Simulation summary

1. Ta2CoNiSi2 (R-3m, rhombohedral): AM05 (remark: doubtful: it includes the strain energy of another functional's geometry) formation enthalpy -0.12 eV/atom
2. HfNi2Al5 (I4/mmm), -4.5% biaxial strain in the (001) plane: DFT (PBEsol) calculated band gap E_g 0.00 eV
3. dimolybdenum boride (Mo2B) (P-31m, trigonal): SevenNet-l3i5 (machine-learned potential) C44 94.84 GPa, Voigt-Reuss-Hill Poisson ratio ν_VRH 0.373, longitudinal acoustic velocity (polycrystalline average) 6.809 km/s, shear sound speed (polycrystalline) 3.061 km/s, Debye temperature from elastic constants 437.5 K [experiment: Mo2B (I4/mcm): Debye temperature = 478 K (calorimetric, low-temperature specific heat)]
4. YGa2Sb (P4/mmm, tetragonal): hybrid DFT (HSE06) (remark: doubtful) mean magnitude of the group velocity on the Fermi surface 8.224 10⁵ m/s
5. Sc7Ni2Te2 (Imm2, orthorhombic), uniaxial strain ε = -1.5% along [100]: DFT (PBEsol) average volume per atom 20.7 Å3/atom
6. MnCo4Al2Ga (Pmmm, orthorhombic): DFT (PBEsol) formation enthalpy -0.40 eV/atom
7. AgVS2 (R3m, rhombohedral): PET-OMat-S (machine-learned potential) average volume per atom 16.9 Å3/atom
8. RbCdBiBr6 (P312, trigonal): DFT (LDA) (remark: doubtful: it relaxed to a cell whose proportions differ from the given one's by over 8%) average volume per atom 34.5 Å3/atom